DFT results

monoclinic CsK2TlCl4 (P2/m, #10), (010) plane strained biaxially by +1.5%, remaining dimensions unchanged / DFT (LDA) / hole eff. mass (directional harmonic avg.) 1.468 m_0 / energy relative to the unstrained structure 1.556 meV atom⁻¹ / mean in-plane stress σ∥ (positive = tensile) 0.769 GPa
orthorhombic C4H6O2 (Fdd2, #43), at 8 gigapascals / HSE06+D3 (remark: doubtful) / hole eff. mass (directional harmonic avg.) 1.677 m_0